{"compound": "Sn grain-boundary diffusion in fcc Rh along the Σ5 (310)[001] symmetric tilt boundary", "method": "DFT (r2SCAN)", "remark": "this method missed its lab check", "energy of the substitutional Sn above the most stable state of Sn there [eV]": 0.00, "energy of the pair of substitutional Sn and a vacancy on Rh sites above the most stable state of Sn there [eV]": 0.83, "energy of the Sn interstitial or interstitialcy above the most stable state of Sn there [eV]": 0.94}
{"compound": "4H-silicon carbide", "space_group": "P6₃mc", "system": "P-H pair (P_C–Hᵢ), C k-site, spin moment 1 μB at q = +1, 0 μB at q = 0, not the ground-state structure at q = +1 but a metastable one", "method": "HISS", "remark": "one charge is never the lowest (negative U); such values missed their lab check", "emission width at 0 K (electron capture at charge +1) [eV]": 0.66}
{"compound": "amorphous In-Ga-Zn-O (In:Ga:Zn = 1:4:1)", "system": "O atom (neighbours Ga at 1.91 Å (which has 5 O), In at 2.06 Å (5 O), In at 2.16 Å (6 O)), defect-free quenched configuration #3, spectral broadening 1 eV, measured ZnO peak used as the energy calibration standard", "method": "LAK with a full core hole on r²SCAN geometries", "remark": "not checked against measurements; a learned potential made the glass", "peak cross-section of the O K-edge absorption (1st of 2 peaks) [Mb]": 0.85, "peak cross-section of the O K-edge absorption (2nd of 2 peaks) [Mb]": 0.87}
{"compound": "polar orthorhombic (Pca21) Hf0.5Zr0.5O2 with Sr on 3.12% of the cation sites and compensating vacancies on 1.56% of the O sites", "system": "(111) film at +2% biaxial strain, one quasi-random Zr16Hf15SrO63 cell, uniform polarization reversal with oxygen crossing the cation planes, through Pbcm", "method": "r²SCAN+rVV10", "remark": "not checked against measurements", "switching barrier [meV per formula unit]": 155.2, "energy of the reversed state relative to the start, with the dopants left in place [meV per formula unit]": 0.3, "spontaneous polarization (half the charge switched along c) [μC/cm²]": 68.9, "spontaneous polarization (normal to the film) [μC/cm²]": 39.2}
{"compound": "homogeneous gas reaction in which MoBr₄ and SiH(CH₃)₃ swap ligands to yield MoHBr₃ and SiBr(CH₃)₃", "method": "ωB97X-D3(BJ)", "reaction entropy at 298 K and 1 bar [J/(mol K)]": 18.1, "zero-point contribution to the reaction enthalpy [kJ/mol]": -2.4}
{"compound": "freestanding (110)-oriented rutile GeO₂ (P42/mnm) film 6 cation layers thick", "system": "2×1 in-plane supercell, bare slab, 2 Sc replacing Ge plus 1 O vacancy in a 36 Å² cell, dopants in the topmost cation layer", "method": "r²SCAN+rVV10", "remark": "not checked against measurements", "solution energy (taking up bixbyite Sc2O3 and giving off rutile GeO2) [eV per Sc]": 0.182, "change on doping in the vacuum-level step (face near the dopants minus far face) [eV]": -0.96}
{"compound": "P-4m2 Si₃Ge with 1.9×10²⁰ Al atoms/cm³ occupying 0.521% of the Si positions", "system": "ordered alloy, charge-neutral dopants repeated periodically, Si_2Ge_2-coordinated site, cell at the pristine-host r2SCAN lattice, site symmetry mm2 (C2v), spin-orbit omitted", "method": "DFT (r2SCAN)", "remark": "not checked against measurements; another form is close in energy, and other methods may prefer it", "number of free holes per dopant": 1}
{"compound": "glassy Al₃O₃N", "system": "one triplet O2 molecule, at the transition state in the bottleneck of one simulation cell, centered 1.4 Å from the nearest atom of the unperturbed glass, shortest contact O···Al 1.93 Å", "method": "r²SCAN+rVV10", "remark": "a learned potential made the glass; bonds of the glass change; the search can miss sites where the gas takes an electron or reacts; for the intact gas, which may also react with the glass; the gas reacts beyond the saddle; the gas is partly an ion, which semilocal DFT favours; some of the gas's spin passes to the glass; a lower path may be missing", "Bader charge of the molecule [e]": -0.78, "share of the free molecule's spin that stays on it": 0.62, "bond length in the molecule [Å]": 1.343, "largest displacement of an atom of the glass [Å]": 1.11, "strain energy of the glass [eV]": 2.61, "strain energy that stays once the gas is removed [eV]": 0.29}